First-principles data

monoclinic TiSi5N8 in Pm, No. 6 / DFT-HSE06 / formation energy -1.2 eV per atom
eta-W6Fe6C / DFT-r2SCAN / formation energy 0.0 eV per atom